amorphous InGaZnO4, reaction Ga-O + CH3OH → Ga-OCH3 + H-O of one molecule with one Ga-O bond, at one 1.85 Å bond picked as typical, with the attacked Ga bonded to 4 O, and the leaving O to 1 Ga, 1 Zn and 1 In at angles of 112° and 119° to the bond, in the product / r²SCAN+rVV10 (remark: a learned potential made the glass; other bonds change too; the molecule falls apart with no barrier; the attacked bond doesn't fully break) / Ga–O distance for the scissile bond (attacked to departing atom): 1.91 angstrom / distance from the molecule-derived O to the attacked Ga site: 2.05 angstrom / O(molecule)–H(transferred) distance: 2.20 angstrom / distance between the leaving-group oxygen and the transferring hydrogen: 0.98 angstrom